DFT results

Formula	Symmetry	Case	Functional	Remark	Result
IrCo2Al	Immm	-1.5% uniaxial strain along [100], other dimensions held	DFT-PBEsol	doubtful: the average over energy may be far from the value at the Fermi level itself, and can even change the other way	density of states N(E) averaged over approximately EF ± 0.2 eV 1.030 states/eV per atom
TaNb₂VO₁₀	Pm	(001) biaxial strain, ε∥ = -2.25%, ε⊥ = 0	DFT-PBEsol	-	nearest-neighbor distance averaged over all atoms 1.822 angstrom; d_min(V–first shell) 1.608 angstrom; longest V–neighbour distance in the first coordination sphere 2.022 angstrom